Formula; Space group; Case; Theory; Remark; Quadrupolar coupling constant CQ of ¹¹⁵In [MHz]; Local spin population from Voronoi analysis [electrons]
bixbyite In2O3; Ia-3, #206; indium-site gallium (Ga_In), charge +1, spin 1/2, on the In site with 6 O at a mean 2.18 Å, about C1 symmetry, nucleus: In with 6 O at 2.11 to 2.26 Å, 4.81 Å from the atom with the most spin; r2SCAN on HSE06 geometries; -; -157; 0.000
InGaZnO4; P2/m; interstitial F next to interstitial F, Ga and Zn ordered in rows, charge -1, spin 1/2, about Cs symmetry, nucleus: In with 6 O at 2.15 to 2.24 Å, 4.58 Å from the atom with the most spin, mean of 2 alike; PBEsol on HSE06 geometries; this charge is never the stable one; 161; 0.002